{"formula": "C15 YbAl₂", "xc": "revPBE+D3", "lattice parameter a [Å]": 7.725, "lab value": "a = 7.877 Å (Cu2Mg type)"}